Calculated properties

crystal; space group; system; functional; remark; result
bare NiSi(010), in the setting Pnma, whose b is the shortest axis; -; "C atom (bonded to 3 H and Pt; C-Pt 2.05 Å; one of 2 alike) of intact adsorbed Pt(MeCp)Me3, coverage 0.89 per nm²"; PBEsol ΔSCF on r2SCAN+rVV10 geometries; "not checked against measurements; the thin slab distorts; the surface is metastable, as it has a lower form; partly dissociated, with a bond stretched by over 18%; at best metastable, as a reacted form is lower"; C 1s binding energy shift relative to C bonded to 3 H and Pt in gas-phase MeCpPtMe3, with the work function of the adsorbate-free surface added -0.67 eV
OH-terminated amorphous SiO₂ (4.1 OH nm⁻²); -; "C atom (in C6H16NSi; bonded to H, N and 2 C; one of 2 alike) of reacted SiH3(NiPr2) (split into C6H16NSi (on O) and H (on Si)), surface concentration Γ = 0.69 nm⁻²"; HSE06 ΔSCF on r2SCAN+rVV10 geometries; "not checked against measurements; one small patch, and a learned potential made the glass; the surface is metastable, as it has a lower form; other products may be lower"; core-level C 1s binding-energy shift (relative to C bonded to H, N and 2 C in gaseous SiH3(NiPr2)) 0.16 eV
clean Ru(0001) surface; -; "C atom (in C2H5; bonded to 3 H and C) of reacted EtI (split into C2H5 (on Ru) and I (on Ru)), surface concentration Γ = 0.99 nm⁻²"; r2SCAN ΔSCF on r2SCAN+rVV10 geometries; "not checked against measurements; other products may be lower"; "core-level C 1s binding-energy shift (relative to C bonded to 3 H and C in gaseous EtI, after adding the adsorbate-free surface's work function) -1.68 eV; initial-state part of the C 1s shift (relative to C bonded to 3 H and C in gaseous EtI, after adding the adsorbate-free surface's work function) 1.19 eV; final-state (screening) part of the C 1s shift (relative to C bonded to 3 H and C in gaseous EtI, after adding the adsorbate-free surface's work function) -2.87 eV"
clean W(110) surface; -; "C atom (in C2H6Si; bonded to 3 H and Si, and to W of the surface) of the adsorbed product of the step SiMe3* → SiMe2* + Me* (earlier: SiMe3(NMe2) dissociates at its bond to NMe2), surface concentration Γ = 0.88 nm⁻²"; PBEsol ΔSCF on r2SCAN+rVV10 geometries; "not checked against measurements; the product may have lower forms"; shift in carbon 1s binding energy, after adding the work function of the surface without adsorbate, from that of C bonded to 3 H and one Si in N,N-dimethyltrimethylsilylamine vapour -0.81 eV
half-monolayer (2×1) phase of O in triply coordinated sites on Mo(110); -; "C atom (in C4H10AlO; bonded to 3 H and C; one of 2 alike) of reacted AlMe2(OiPr) (split into C4H10AlO (on Mo and O) and CH3 (on Mo)), surface concentration Γ = 0.89 nm⁻²"; r2SCAN ΔSCF on r2SCAN+rVV10 geometries; "not checked against measurements; other products may be lower; the hole is probably overscreened in this small cell"; "core-level C 1s binding-energy shift (relative to C bonded to 3 H and C in gaseous AlMe2(OiPr), after adding the adsorbate-free surface's work function) -0.07 eV; final-state (screening) part of the C 1s shift (relative to C bonded to 3 H and C in gaseous AlMe2(OiPr), after adding the adsorbate-free surface's work function) -1.50 eV"
OH-terminated amorphous Al₂O₃ (7.2 OH nm⁻²); -; C atom (bonded to 2 H, O and C) of intact adsorbed EtOH, surface concentration Γ = 0.90 nm⁻²; r2SCAN ΔSCF on r2SCAN+rVV10 geometries; "not checked against measurements; one small patch, and a learned potential made the glass; the surface is metastable, as it has a lower form"; "core-level C 1s binding-energy shift (relative to C bonded to 2 H, O and C in gaseous EtOH) 0.31 eV; initial-state part of the C 1s shift (relative to C bonded to 2 H, O and C in gaseous EtOH) 1.27 eV; final-state (screening) part of the C 1s shift (relative to C bonded to 2 H, O and C in gaseous EtOH) -0.96 eV"
bare Si(100), with buckled dimers (p(2×2)); -; "C atom (in C6H15O3Si; bonded to 3 H and C; one of 3 alike) of reacted Si(OEt)4 (split into C6H15O3Si (on Si) and C2H5O (on Si)), coverage 0.85 per nm²"; PBEsol ΔSCF on r2SCAN+rVV10 geometries; "not checked against measurements; other products may be lower"; core-level C 1s binding-energy shift (relative to C bonded to 3 H and C in gaseous Si(OEt)4) -0.34 eV
amorphous Si₃N₄ surface with 4.3 NH₂ and 4.3 NH groups per nm²; -; "C atom (in C9H10O2Ru; bonded to O and Ru, and to N of the surface) of reacted RuCpEt(CO)2 (inserted into a surface Si-N bond), surface concentration Γ = 0.86 nm⁻²"; r2SCAN ΔSCF on r2SCAN+rVV10 geometries; "not checked against measurements; one small patch, and a learned potential made the glass; the surface is metastable, as it has a lower form; other products may be lower"; "core-level C 1s binding-energy shift (relative to C bonded to O and Ru in gaseous RuCpEt(CO)2) -2.26 eV; initial-state part of the C 1s shift (relative to C bonded to O and Ru in gaseous RuCpEt(CO)2) -0.72 eV; final-state (screening) part of the C 1s shift (relative to C bonded to O and Ru in gaseous RuCpEt(CO)2) -1.54 eV"
bare Ir(111); -; "C atom (in C6H18N3Sn; bonded to 3 H and N; one of 6 alike) of reacted Sn(NMe2)4 (split into C6H18N3Sn (on Ir) and C2H6N (on Ir)), coverage 0.98 per nm²"; PBEsol ΔSCF on r2SCAN+rVV10 geometries; "not checked against measurements; other products may be lower"; C 1s BE shift vs. C bonded to 3 H and N in Sn(NMe2)4(g) (WF of adsorbate-free surface added) -0.07 eV
amorphous InGaZnO4 with 6.9 OH per nm²; -; "C atom (in C4H10Al; bonded to 3 H and C; C-C 1.53 Å) of reacted AlEt3 (split into C4H10Al (on O) and C2H5 (on Ga)), coverage 0.86 per nm²"; PBEsol ΔSCF on r2SCAN+rVV10 geometries; "not checked against measurements; one small patch, and a learned potential made the glass; the surface is metastable, as it has a lower form; other products may be lower"; carbon 1s core-electron binding energy shift (ΔCEBE) relative to the C site bonded to 3 H and one C in gaseous Al(C2H5)3 -1.06 eV
hydroxylated wurtzite ZnO(0001), with 5.6 bridging OH per nm²; -; "C atom (in C5H7O2; bonded to O and 2 C; one of 2 alike) of reacted acetylacetone (enol) (split into C5H7O2 (on Zn) and H (on O)), coverage 0.92 per nm²"; PBEsol ΔSCF on r2SCAN+rVV10 geometries; "not checked against measurements; the slab has an unscreened polarization field; other products may be lower; less sure, as electrons probably drifted into a level that the hole pulls down"; C 1s core-electron binding energy shift (ΔCEBE) relative to C attached to O and 2 C in gas-phase 2,4-pentanedione, with bond lengths to heavy atoms of 1.25, 1.43 and 1.50 Å -2.51 eV
bare RuAl(110) surface; -; "C atom (in C2H6Si; bonded to 3 H and Si; one of 2 alike) of reacted SiMe2Cl2 (split into C2H6Si (on Ru) and 2 × Cl (on Al and Ru)), surface concentration Γ = 1.00 nm⁻²"; r2SCAN ΔSCF on r2SCAN+rVV10 geometries; "not checked against measurements; other products may be lower"; "core-level C 1s binding-energy shift (relative to C bonded to 3 H and Si in gaseous SiMe2Cl2, after adding the adsorbate-free surface's work function) -2.34 eV; initial-state part of the C 1s shift (relative to C bonded to 3 H and Si in gaseous SiMe2Cl2, after adding the adsorbate-free surface's work function) -0.08 eV; final-state (screening) part of the C 1s shift (relative to C bonded to 3 H and Si in gaseous SiMe2Cl2, after adding the adsorbate-free surface's work function) -2.26 eV"
surface-hydroxylated m-ZrO₂(-111) (4.5 OH_br/nm²); -; "C atom (in C9H17N2O3Zr; bonded to 3 H and N; one of 4 alike) of the adsorbed product of the step O-Zr(C5H5)(NMe2)2* + O3 → O-Zr(NMe2)2(C5H5O3)* (earlier: ZrCp(NMe2)3 binds at O-H and loses NMe2 as HNMe2), surface concentration Γ = 0.75 nm⁻²"; HSE06 ΔSCF on r2SCAN+rVV10 geometries; "not checked against measurements; the product may have lower forms"; C 1s XPS peak shift on the binding-energy scale, referenced to the C site bonded to 3 H and N in the gas-phase ZrCp(NMe2)3 precursor -0.86 eV
hydroxyl-covered anatase TiO₂(001) with a terminal OH density of 4.7 × 10¹⁴ cm⁻²; -; "C atom (in C2H5Zn; bonded to 3 H and C) of the adsorbed product of the step O-H* + ZnEt2 → O-ZnEt* + C2H6, surface concentration Γ = 0.78 nm⁻²"; PBEsol ΔSCF on r2SCAN+rVV10 geometries; "not checked against measurements; the real surface's full reconstruction is left out; the product may have lower forms"; core-level C 1s binding-energy shift (relative to C bonded to 3 H and C in gaseous ZnEt2) -0.77 eV
fluorinated monoclinic HfO₂(-111) surface (18.3 F/nm²); -; "C atom (bonded to 3 H and C; one of 2 alike) of intact adsorbed acetylacetone (enol), surface concentration Γ = 0.76 nm⁻²"; PBEsol ΔSCF on r2SCAN+rVV10 geometries; "not checked against measurements; the surface is metastable, as it has a lower form; a bond of the surface opens"; C 1s CLS (zero at C attached to 3 H and C in gas-phase acacH, with a heavy-atom bond length of 1.50 Å) 1.33 eV
hydrogen-passivated Si₀.₅Ge₀.₅(100)-2×1 surface (one H on each dimer atom); -; "C atom (in C2H5Zn; bonded to 2 H, C and Zn) of reacted ZnEt2 (split into C2H5Zn (on Ge) and C2H5 (on Si)), surface concentration Γ = 0.82 nm⁻²"; r2SCAN ΔSCF on r2SCAN+rVV10 geometries; "not checked against measurements; one random arrangement of the alloy; other products may be lower; a charge-transfer final state, so the main line may lie higher"; "core-level C 1s binding-energy shift (relative to C bonded to 2 H, C and Zn in gaseous ZnEt2) -0.87 eV; final-state (screening) part of the C 1s shift (relative to C bonded to 2 H, C and Zn in gaseous ZnEt2) -1.54 eV"
pristine CoSi₂(111) terminated by a complete Si–Co–Si triple layer; -; "C atom (in C4H10Ga; bonded to 3 H and C; one of 2 alike) of reacted GaEt3 (split into C4H10Ga (on Co and Si) and C2H5 (on Si)), surface concentration Γ = 0.91 nm⁻²"; RPBE ΔSCF on r2SCAN+rVV10 geometries; "not checked against measurements; other products may be lower"; C 1s CLS (reference: C bonded to 3 H and C in gas-phase Et3Ga, work function φ of the adsorbate-free surface added) -1.15 eV
Al2O3 on 4H-SiC(0001); -; "C atom (bonded to 1 O at 1.46 Å and 3 Si at 1.88 to 1.90 Å; 1.0 Å into the 4H-SiC from the interface at the C face (000-1) of 4H-SiC) in a stack"; r2SCAN ΔSCF on HSE06 geometries; "atoms' shifts narrowly missed their lab check; one small model of the interface"; E_B − ⟨E_B⟩ for C 1s (average taken inside the 4H-SiC) 1.70 eV
clean Cu(111) surface; -; C atom (bonded to 2 C and N) of intact adsorbed aniline, surface concentration Γ = 1.14 nm⁻²; RPBE ΔSCF on r2SCAN+rVV10 geometries; not checked against measurements; core-level C 1s binding-energy shift (relative to C bonded to N and 2 C in gaseous aniline, after adding the adsorbate-free surface's work function) -0.89 eV
ordered Hf₀.₅Zr₀.₅O₂; Pc; vacancy–C defect pair (v_O–C_O), polar orthorhombic phase, Hf and Zr in alternate (001) planes, charge +2, on the O site with 2 Hf at 2.04 to 2.14 Å and 1 Zr at 2.17 Å and the O site with 2 Zr at 2.03 to 2.16 Å and 1 Hf at 2.13 Å, atom: C with 1 O at 1.57 Å, 1 Zr at 2.17 Å and 2 Hf at 2.17 to 2.32 Å, part of the defect; HSE06 ΔSCF on r2SCAN geometries; such values missed their lab check; C 1s XPS chemical shift vs. C on the O site (q = -2) 3.26 eV
bare TiN(100) surface; -; "C atom (in C8H10O2Ru; bonded to 2 H, C and Ru; one of 2 alike) of the adsorbed product of the step Ru(dmbd)(CO)3 → Ru(dmbd)(CO)2* + CO* (dmbd = 2,3-dimethylbutadiene), surface concentration Γ = 0.86 nm⁻²"; r2SCAN ΔSCF on r2SCAN+rVV10 geometries; "not checked against measurements; the product may have lower forms; the hole is probably overscreened in this small cell; a charge-transfer final state, so the main line may lie higher"; "core-level C 1s binding-energy shift (relative to C bonded to 2 H, C and Ru in gaseous Ru(dmbd)(CO)3, after adding the adsorbate-free surface's work function) -3.17 eV; final-state (screening) part of the C 1s shift (relative to C bonded to 2 H, C and Ru in gaseous Ru(dmbd)(CO)3, after adding the adsorbate-free surface's work function) -1.83 eV"
clean Ge(100)-p(2×2) with buckled dimers; -; C atom (bonded to 2 O and C) of intact adsorbed acetic acid, surface concentration Γ = 0.78 nm⁻²; PBEsol ΔSCF on r2SCAN+rVV10 geometries; "not checked against measurements; less sure, as electrons probably drifted into a level that the hole pulls down"; C 1s XPS chemical shift referenced to the C atom bonded to C and 2 O in the free AcOH molecule -2.03 eV
bare Ta(110); -; "C atom (in C2H5O; bonded to 3 H and C) of reacted EtOH (split into C2H5O (on Ta) and H (on Ta)), coverage 0.81 per nm²"; RPBE ΔSCF on r2SCAN+rVV10 geometries; "not checked against measurements; other products may be lower"; core-level C 1s binding-energy shift (relative to C bonded to 3 H and C in gaseous EtOH, after adding the adsorbate-free surface's work function) -1.06 eV
bare, unpassivated (001) surface of the C54 polymorph of TiSi₂; -; "C atom (bonded to 3 H and C; C-C 1.50 Å) of intact adsorbed acetylacetone (enol), surface concentration Γ = 0.64 nm⁻²"; r2SCAN ΔSCF on r2SCAN+rVV10 geometries; "not checked against measurements; the thin slab distorts; the surface is metastable, as it has a lower form; the hole is probably overscreened in this small cell; a charge-transfer final state, so the main line may lie higher"; "core-level C 1s binding-energy shift (relative to C bonded to 3 H and C in gaseous Hacac, 1.50 Å from its heavy neighbour, after adding the adsorbate-free surface's work function) -1.40 eV; final-state (screening) part of the C 1s shift (relative to C bonded to 3 H and C in gaseous Hacac, 1.50 Å from its heavy neighbour, after adding the adsorbate-free surface's work function) -1.56 eV"